an O vacancy in amorphous InGaZnO4 of low density (5.53 g/cm³), 168-atom sample no. 8; HISS + transition-state theory with r²SCAN prefactors (remark: a learned potential made the glass; not checked against measurements); log10 of the defect diffusion coefficient in cm²/s at 100 °C, with the Fermi level at the CBM and trapping at charge 0: -32.2; log10 of the defect diffusion coefficient in cm²/s at 200 °C, with the Fermi level at the CBM and trapping at charge 0: -25.8; log10 of the defect diffusion coefficient in cm²/s at 300 °C, with the Fermi level at the CBM and trapping at charge 0: -21.6; log10 of the defect diffusion coefficient in cm²/s at 400 °C, with the Fermi level at the CBM and trapping at charge 0: -18.6